Computed values

With PBEsol ΔSCF on r²SCAN+rVV10 geometries, we obtain for a surface O atom (bonded to H and La, and to Ta of the adsorbate; donating an H bond to O; 0.3 Å above the adsorbate-free surface's top heavy atom) beside the adsorbed product of the step O-Ta(NMe2)4* + H2O → O-Ta(NMe2)3(OH)* + HNMe2 (earlier: Ta(NMe2)5 binds at O-H and loses NMe2 as HNMe2) on hydroxylated (0001) surface of hexagonal La2O3 with 10.0 OH groups per nm² (adsorption density 0.83 nm⁻²) (remark: its lab check passed, but had no case like this; one of several forms of this termination; the surface is metastable, as it has a lower form; the substrate's O line converged slowly; the product may have lower forms; a little less sure, as it converged slowly) a binding energy offset of the oxygen 1s photoemission peak from the substrate's own peak of 1.97 eV.
Calculations on an O atom (bonded to 3 Hf at 2.15 to 2.31 Å; 0.0 Å from the defect's centre; 2.0 Å into the amorphous HfO2 from the interface) at an O dangling bond (backed by three Hf) (charge -1; 2.0 Å into the amorphous HfO2 from the interface) in a stack of 1L MoS2 covered by amorphous HfO2 with HSE06 ΔSCF on HSE06+D3(BJ) geometries (remark: atoms' shifts narrowly missed their lab check; one small model of the interface) yield a XPS binding-energy shift of O 1s from the same atom's defect-free value of -2.52 eV.
Calculations on an O atom (neighbours Ga at 1.83 Å (which has 4 O), Zn at 1.96 Å (4 O), Zn at 1.99 Å (4 O), Zn at 2.44 Å (5 O)) in gallium zinc oxide (amorphous, 1 Ga per 5 Zn) (defect-free, melt-quenched sample 7) with r²SCAN ΔSCF (remark: not checked against measurements; a learned potential made the glass) yield an O 1s XPS binding energy shift vs. the mean over O atoms in the defect-free film of -0.06 eV.
With HSE06 ΔSCF, we obtain for an O atom (bonded to 3 Hf at 1.97 to 2.27 Å; 2.7 Å from the defect's centre; 1.2 Å into the amorphous HfO2 from the SiO2/HfO2 interface nearest the channel's upper face) at an O vacancy (charge +2; 0.9 Å into the amorphous HfO2 from the SiO2/HfO2 interface nearest the channel's upper face) in a stack of HfO2/SiO2 on Si(110) (remark: atoms' shifts narrowly missed their lab check; one small model of the interface; includes a wider rearrangement of the stack; includes this model's interface dipole) an O 1s XPS chemical shift from the mean line inside the amorphous SiO2 on the top face of the channel in the defect-free stack of -0.67 eV.
Calculations on an O atom (bonded to 3 Al at 1.76 to 1.95 Å; 3.8 Å from the defect's centre; 5.6 Å into the amorphous Al2O3 from the interface) at interstitial H (charge +1; 4.9 Å into the amorphous Al2O3 from the interface) in a stack of a-HfO2 on a-Al2O3 with PBEsol ΔSCF on HSE06 geometries (remark: atoms' shifts narrowly missed their lab check; one small model of the interface) yield a XPS binding-energy shift of O 1s from the same atom's defect-free value of 1.41 eV, an O 1s ΔBE, initial-state part (with defect minus without, same atom) of 1.36 eV and a screening part of the defect-induced O 1s core-level shift (same atom, with vs. without the defect) of 0.05 eV.
With HSE06 ΔSCF on r²SCAN geometries, we obtain for a nearest-neighbor N(O)–V(Sc) pair in cubic scandium sesquioxide (space group #206) (charge +2, on the Sc site with 6 O at 2.08 to 2.16 Å, atom: O with 1 N at 1.27 Å and 3 Sc at 2.33 to 2.53 Å, 1.3 Å from the defect) (remark: such values missed their lab check) an O 1s binding energy shift with respect to the pristine bulk of 4.65 eV.
Calculations on an O atom (of a hydroxyl; neighbours Zn at 1.98 Å (which has 4 O), In at 2.23 Å (6 O), In at 2.27 Å (6 O); H at 0.969 Å; 0.97 Å from the defect) at an O vacancy holding two H (charge +2; as one H on metal and a hydroxyl; the missing O was bonded to 3 In and 1 Zn; nearest metals In at 2.1 Å, In at 2.1 Å, In at 2.6 Å, Zn at 2.9 Å and In at 3.2 Å) in indium zinc oxide (amorphous, 2 In per 1 Zn) with LAK ΔSCF on r²SCAN geometries (remark: a learned potential made the glass; without the cell's charged background, about 0.2 eV higher per unit of positive charge) yield an O 1s XPS binding energy shift vs. the mean over O atoms in the defect-free film of 2.17 eV.
With r²SCAN ΔSCF, we obtain for an O atom (bonded to 3 Al at 1.78 to 1.92 Å; 2.5 Å from the defect's centre; 3.7 Å into the amorphous Al2O3 from the electrode's outer plane) at an O vacancy (1.4 Å outside the electrode's outer plane) in a stack of amorphous Al2O3 between W(110) electrodes with 6.2 more O per nm² (remark: atoms' shifts narrowly missed their lab check; one small model of the interface; the stack has a lower, rebuilt form) a XPS binding-energy shift of O 1s from the same atom's defect-free value of -0.21 eV.
With r²SCAN ΔSCF on HSE06 geometries, we obtain for an O atom (bonded to 3 Si at 1.83 to 1.85 Å; 4.0 Å from the defect's centre; 1.3 Å into the 4H-SiC from the interface) at interstitial C (charge +2; 1.6 Å into the amorphous SiO2 from the interface) in a stack of SiO2 on (1-100) 4H-SiC (remark: atoms' shifts narrowly missed their lab check; one small model of the interface; includes a wider rearrangement of the stack; atoms move off their sites; includes this model's interface dipole) an O 1s CLS vs. mean BE inside defect-free a-SiO2 of 1.84 eV.
Calculations on an O atom (bonded to 2 Si at 1.62 to 1.65 Å with an angle of 119°; 5.2 Å from the defect's centre; 1.2 Å into the amorphous SiO2 from the interface) at an O vacancy (charge -2; 2.5 Å into the monoclinic HfO2 from the interface) in a stack of HfO2 (monoclinic, (001) orientation) on SiO2 (amorphous) with r²SCAN ΔSCF on HSE06 geometries (remark: atoms' shifts narrowly missed their lab check; one small model of the interface; includes this model's interface dipole) yield an O 1s CLS vs. the average BE in the defect-free m-HfO2 interior of 0.90 eV.
With HSE06 ΔSCF on r²SCAN geometries, we obtain for an O atom (neighbours In at 2.09 Å (which has 5 O), In at 2.10 Å (5 O), In at 2.13 Å (5 O), In at 2.26 Å (5 O); 2.72 Å from the defect) at an O vacancy (charge 0; the missing O was bonded to 3 In and 2 Zn; nearest metals In at 1.5 Å, In at 2.3 Å, In at 2.4 Å, Zn at 2.4 Å and Zn at 2.5 Å) in amorphous In-Ga-Zn-O (In:Ga:Zn = 4:1:1) (remark: not checked against measurements; a learned potential made the glass) an O 1s XPS binding energy shift vs. the mean over O atoms in the defect-free film of 0.58 eV.
With PBEsol ΔSCF on r²SCAN+rVV10 geometries, we obtain for an O atom (bonded to C) of intact adsorbed Co(CO)3(NO) on pristine ruthenium (0001) substrate (adsorption density 0.99 nm⁻²) (remark: not checked against measurements; partly dissociated, with a bond stretched by over 18%; a charge-transfer final state, so the main line may lie higher) an O 1s BE shift (after adding the work function of the surface without adsorbates, reference: O attached to C in Co(CO)3(NO) vapor) of -2.47 eV.
Calculations on an O atom (bonded to C and Hf, and to Mo of the surface; one of 3 alike) of intact adsorbed Hf(OtBu)4 on bare Mo(110) (coverage 0.65 per nm²) with r²SCAN ΔSCF on r²SCAN+rVV10 geometries (remark: not checked against measurements) yield a core-level O 1s binding-energy shift (relative to O bonded to C and Hf in gaseous Hf(OtBu)4, after adding the adsorbate-free surface's work function) of -0.31 eV, an initial-state part of the O 1s shift (relative to O bonded to C and Hf in gaseous Hf(OtBu)4, after adding the adsorbate-free surface's work function) of 1.94 eV and a final-state (screening) part of the O 1s shift (relative to O bonded to C and Hf in gaseous Hf(OtBu)4, after adding the adsorbate-free surface's work function) of -2.25 eV.
Calculations on an O atom (bonded to 3 Hf at 2.09 to 2.18 Å; 1.1 Å from the defect's centre; 1.9 Å into the amorphous HfO2 from the interface) at an O vacancy (charge +2; 1.1 Å into the amorphous HfO2 from the interface) in a stack of 1L WS2 covered by amorphous HfO2 with r²SCAN ΔSCF on HSE06+D3(BJ) geometries (remark: atoms' shifts narrowly missed their lab check; one small model of the interface; atoms move off their sites; the defect has rebonded away from its first site) yield a XPS binding-energy shift of O 1s from the same atom's defect-free value of 1.09 eV.
Calculations on an O atom (in C2H7NOSb; bonded to H and Sb; accepting an H bond from O) of the adsorbed product of the step O-Sb(NMe2)2* + H2O → O-Sb(NMe2)(OH)* + HNMe2 (earlier: Sb(NMe2)3 binds at O-H and loses NMe2 as HNMe2) on SiO2(101) (α-cristobalite, single SiOH: 4.9 nm⁻²) (adsorption density 0.61 nm⁻²) with PBEsol ΔSCF on r²SCAN+rVV10 geometries (remark: not checked against measurements; the product may have lower forms; less sure, as electrons probably drifted into a level that the hole pulls down) yield a shift in O 1s core ionisation energy relative to oxygen attached to 2 H in H2O gas of -1.69 eV.
With PBEsol ΔSCF on r²SCAN geometries, we obtain for a nearest-neighbor La(Hf)–Ti(Hf) pair in ordered Hf0.5Zr0.5O2 (space group #7) (polar orthorhombic phase, Hf and Zr in alternate (001) planes, charge -1, atom: O with 1 Ti at 1.81 Å, 1 Zr at 2.22 Å and 1 La at 2.44 Å, 1.8 Å from the defect) (remark: such values missed their lab check) an O 1s XPS chemical shift vs. the equivalent site in the defect-free crystal of -0.18 eV and an O 1s core-level binding energy shift relative to the average over O sites in the perfect crystal of -0.41 eV.
With r²SCAN ΔSCF on HSE06 geometries, we obtain for an O atom (bonded to 3 Ga at 1.89 to 2.09 Å and 1 In at 2.41 Å; 2.3 Å from the defect's centre; 6.5 Å into the amorphous InGa3Zn2O8 from the interface) at an O vacancy (charge 0; 6.5 Å into the amorphous InGa3Zn2O8 from the interface) in a stack of a-Al2O3 on a-InGa3Zn2O8 (remark: atoms' shifts narrowly missed their lab check; one small model of the interface) an O 1s CLS vs. mean BE inside defect-free a-InGa3Zn2O8 of 0.30 eV.
With HSE06 ΔSCF on r²SCAN geometries, we obtain for an O atom (of a hydroxyl; neighbours Ga at 2.00 Å (which has 5 O), In at 2.14 Å (6 O); H at 1.022 Å; 1.02 Å from the defect) at interstitial H (charge -1; as a hydroxyl; nearest metals In at 2.3 Å, Ga at 2.5 Å, Ga at 2.6 Å, Ga at 2.7 Å and Zn at 3.0 Å) in amorphous In-Ga-Zn-O (In:Ga:Zn = 2:3:1) (remark: a learned potential made the glass; metals trap two of the electrons, and in HSE06 such forms are almost never as stable as charge +1; includes a lasting rearrangement of the glass; without the cell's charged background, about 0.2 eV higher per unit of positive charge) an O 1s XPS binding energy shift vs. the mean over O atoms in the defect-free film of -0.08 eV.
Calculations on an O atom (neighbours Ga at 1.90 Å (which has 4 O), Zn at 1.91 Å (4 O), In at 2.08 Å (5 O); 3.68 Å from the defect) at interstitial H (charge -1; as H on metal; nearest metals Zn at 1.7 Å, Ga at 1.8 Å, In at 2.6 Å, Ga at 3.0 Å and Zn at 3.0 Å) in amorphous In-Ga-Zn-O (In:Ga:Zn = 2:1:3) with HSE06 ΔSCF on r²SCAN geometries (remark: not checked against measurements; a learned potential made the glass; usually not the lowest form at this charge; without the cell's charged background, about 0.2 eV higher per unit of positive charge) yield an O 1s XPS binding energy shift vs. the mean over O atoms in the defect-free film of -0.29 eV.
Calculations on an O atom (neighbours Zn at 1.86 Å (which has 4 O), Zn at 1.95 Å (4 O), Zn at 1.99 Å (4 O), In at 2.45 Å (4 O); 3.61 Å from the defect) at an O vacancy with one H 2.1 Å away (charge -1; as H on metal; the missing O was bonded to 3 In; the metals nearest to the vacant site are In at 1.8 Å, In at 2.1 Å, In at 2.5 Å, In at 3.7 Å and In at 3.7 Å) in amorphous In-Ga-Zn-O (In:Ga:Zn = 3:1:2) with HSE06 ΔSCF on r²SCAN geometries (remark: not checked against measurements; a learned potential made the glass; the structure isn't a minimum in HSE06; it may ionize in a larger cell; metals trap two of the electrons, and in HSE06 such forms are almost never as stable as charge +1; without the cell's charged background, about 0.2 eV higher per unit of positive charge) yield an O 1s XPS binding energy shift vs. the mean over O atoms in the defect-free film of -0.52 eV.
With PBEsol ΔSCF on HSE06 geometries, we obtain for an O atom (bonded to 3 Zr at 1.98 to 2.24 Å; 0.8 Å from the defect's centre; 1.5 Å into the amorphous ZrO2 from the interface) at an O vacancy (charge +2; 1.9 Å into the amorphous ZrO2 from the interface) in a stack of a-ZrO2 on a-Al2O3 (remark: atoms' shifts narrowly missed their lab check; one small model of the interface; includes a wider rearrangement of the stack; atoms move off their sites; the defect has rebonded away from its first site) a XPS binding-energy shift of O 1s from the same atom's defect-free value of 0.68 eV, an O 1s ΔBE, initial-state part (with defect minus without, same atom) of 0.56 eV and a screening part of the defect-induced O 1s core-level shift (same atom, with vs. without the defect) of 0.12 eV.
Calculations on Al on Mg's site next to a vacancy of O in MgO (space group Fm-3m) (charge +1, atom: O with 1 Al at 1.94 Å and 5 Mg at 2.12 to 2.26 Å, 1.9 Å from the defect) with r²SCAN ΔSCF (remark: such values missed their lab check) yield an O 1s binding energy shift with respect to the pristine bulk of 0.78 eV, an O 1s initial-state CLS vs. defect-free bulk of 0.83 eV and a final-state contribution to the O 1s core-level shift relative to the perfect crystal of -0.05 eV.
With r²SCAN ΔSCF, we obtain for an O atom (neighbours Zn at 1.93 Å (which has 3 O), In at 2.19 Å (6 O), In at 2.20 Å (6 O), In at 2.32 Å (5 O); 2.56 Å from the defect) at an O vacancy (charge +2; the missing O was bonded to 2 In and 2 Zn; nearest metals Zn at 2.4 Å, In at 2.5 Å, Zn at 2.7 Å, In at 2.8 Å and Zn at 2.9 Å) in amorphous In-Zn oxide (In:Zn = 1:1) (remark: not checked against measurements; a learned potential made the glass; without the cell's charged background, about 0.2 eV higher per unit of positive charge) an O 1s XPS binding energy shift vs. the mean over O atoms in the defect-free film of 0.42 eV.
With LAK ΔSCF on r²SCAN geometries, we obtain for an O atom (neighbours Ga at 1.95 Å (which has 5 O), Ga at 1.99 Å (5 O), In at 2.15 Å (5 O), In at 2.49 Å (5 O); 2.69 Å from the defect) at an O vacancy holding one H (charge +1; as H on metal; the missing O was bonded to 3 In and 1 Ga; nearest metals Ga at 1.9 Å, In at 2.1 Å, In at 2.3 Å, In at 2.7 Å and In at 3.6 Å) in indium gallium oxide (amorphous, 1 In per 2 Ga) (remark: not checked against measurements; a learned potential made the glass; without the cell's charged background, about 0.2 eV higher per unit of positive charge) an O 1s XPS binding energy shift vs. the mean over O atoms in the defect-free film of 0.29 eV.
With HSE06 ΔSCF, we obtain for an O atom (bonded to 3 Al at 1.75 to 1.89 Å; 2.7 Å from the defect's centre; 2.6 Å into the amorphous Al2O3 from the interface) at an O vacancy with 2 N in place of 2 O beside it (charge +2; 0.6 Å into the amorphous Al2O3 from the interface) in a stack of a-Al2O3 on a-InGaZnO4 (remark: atoms' shifts narrowly missed their lab check; one small model of the interface; includes a wider rearrangement of the stack; an unsure alignment; atoms move off their sites) an O 1s CLS vs. mean BE inside defect-free a-Al2O3 of 0.88 eV.
With r²SCAN ΔSCF on HSE06 geometries, we obtain for an O atom (bonded to 1 H at 1.00 Å, 1 Zn at 1.99 Å and 1 In at 2.08 Å; bonded to the added H; 2.1 Å into the amorphous InGaZn4O7 from the interface) at N on O's site with added H (charge +6; 4.0 Å into the amorphous InGaZn4O7 from the interface) in a stack of a-HfO2 on a-InGaZn4O7 (remark: atoms' shifts narrowly missed their lab check; one small model of the interface; includes a wider rearrangement of the stack; an unsure alignment; atoms move off their sites) an O 1s CLS vs. mean BE inside defect-free a-InGaZn4O7 of 1.42 eV.
Calculations on an O atom (neighbours In at 2.05 Å (which has 5 O), In at 2.09 Å (6 O), In at 2.29 Å (4 O); 2.26 Å from the defect) at an O vacancy with one H 3.4 Å away (charge -1; as H on metal; the missing O was bonded to 3 In and 1 Zn; the metals nearest to the vacant site are Ga at 1.6 Å, In at 1.7 Å, In at 2.4 Å, Zn at 3.0 Å and In at 3.6 Å) in amorphous In-Ga-Zn oxide (In:Ga:Zn = 2:1:1) with LAK ΔSCF on r²SCAN geometries (remark: not checked against measurements; a learned potential made the glass; metals trap two of the electrons, and in HSE06 such forms are almost never as stable as charge +1; without the cell's charged background, about 0.2 eV higher per unit of positive charge) yield an O 1s XPS binding energy shift vs. the mean over O atoms in the defect-free film of -1.01 eV.
With HSE06 ΔSCF, we obtain for an O atom (bonded to 2 Hf at 1.99 to 2.66 Å and 1 Zr at 2.02 Å; 2.9 Å from the defect's centre; 3.1 Å into the orthorhombic Hf0.5Zr0.5O2 from the interface) at an O vacancy (charge 0; 4.5 Å into the orthorhombic Hf0.5Zr0.5O2 from the interface) in a stack of layer of (100)-oriented o-Hf0.5Zr0.5O2 with an amorphous SiO2 underlayer (remark: atoms' shifts narrowly missed their lab check; one small model of the interface; the alloy is an ordered stand-in) a XPS binding-energy shift of O 1s from the same atom's defect-free value of -0.15 eV.
With r²SCAN ΔSCF on HSE06 geometries, we obtain for an O atom (bonded to 2 Si at 1.61 to 1.64 Å with an angle of 147°; 2.4 Å from the defect's centre; 0.6 Å into the amorphous Si4O5N2 from the interface) at a regular Si-Si bond with added F (charge 0; spin moment 1 μB; 0.9 Å into the Si from the interface) in a stack of Si4O5N2 on Si(001) (remark: atoms' shifts narrowly missed their lab check; one small model of the interface; the mean of any spin-split line; a bond of the stack has broken) a XPS binding-energy shift of O 1s from the same atom's defect-free value of -0.04 eV.
Calculations on an O atom (of a hydroxyl; neighbours In at 2.11 Å (which has 6 O), Zn at 2.13 Å (5 O); H at 1.008 Å; 1.01 Å from the defect) at interstitial H (charge +1; as a hydroxyl; nearest metals In at 2.5 Å, In at 2.6 Å, Zn at 2.6 Å, In at 2.7 Å and Zn at 2.7 Å) in amorphous In-Ga-Zn-O (In:Ga:Zn = 5:1:3) with r²SCAN ΔSCF (remark: a learned potential made the glass; without the cell's charged background, about 0.2 eV higher per unit of positive charge) yield an O 1s XPS binding energy shift vs. the mean over O atoms in the defect-free film of 1.12 eV.
Calculations on an O atom (bonded to 3 Al at 1.73 to 1.86 Å; 2.4 Å from the defect's centre; 2.7 Å into the amorphous Al2O3 from the interface) at an O vacancy (charge 0; 4.4 Å into the amorphous Al2O3 from the interface) in a stack of amorphous Al2O3 on the (-201) surface of β-Ga2O3 with r²SCAN ΔSCF on HSE06 geometries (remark: atoms' shifts narrowly missed their lab check; one small model of the interface; the glass has partly ordered) yield a XPS binding-energy shift of O 1s from the same atom's defect-free value of -0.26 eV.
Calculations on an O atom (neighbours Zn at 1.94 Å (which has 4 O), Zn at 2.01 Å (4 O), Zn at 2.06 Å (4 O), In at 2.17 Å (6 O)) in amorphous In-Ga-Zn-O (In:Ga:Zn = 1:3:2) (defect-free, melt-quenched sample 8) with HSE06 ΔSCF on r²SCAN geometries (remark: not checked against measurements; a learned potential made the glass) yield an O 1s XPS binding energy shift vs. the mean over O atoms in the defect-free film of -0.44 eV.